DFT results

| Compound | Space group | Case | Theory | Remark | Result |
|---|---|---|---|---|---|
| 2H-MoSSe | P63mc | neutral Mo-on-S antisite, 24-atom cell, from the pure elements | LDA | doubtful: it includes the strain energy of another functional's geometry | defect formation energy 5.98 eV |
| Cd2HgS3 | Cmc2_1, No. 36 | - | rev-vdW-DF2 | - | volume 26.3 Å³/atom |